Calculated properties

| Compound | Symmetry | Method | Magnetization M [μB/atom] |
|---|---|---|---|
| CdInPSe | R3m | r²SCAN | 0.00 |